We ran GGA-PBEsol on Mn2NiSi [I-4m2] (remark: doubtful) and found that its density of states within about 0.2 eV of the Fermi level is 0.778 states/eV per atom, its mean Fermi velocity is 1.799 10⁵ m/s, its spin polarisation near the Fermi level is 3.61 % and its largest spin moment on one atom is 1.810 μB. We ran MS2 on a slab model of the (110) surface of Ta (about 9 Å thick) and found that its density of states within about 0.2 eV of the Fermi level is 1.322 states/eV per atom.